| crystal | system | functional | remark | vertical ionization energy [eV] | adiabatic ionization energy [eV] | vertical electron affinity EA_v [eV] | adiabatic electron affinity Eea [eV] |
|---|---|---|---|---|---|---|---|
| gaseous CrOF2 | name: difluorooxochromium | ωB97M-V//ωB97X-D3(BJ) | not checked against measurements | 11.77 | 11.35 | 1.92 | 2.46 |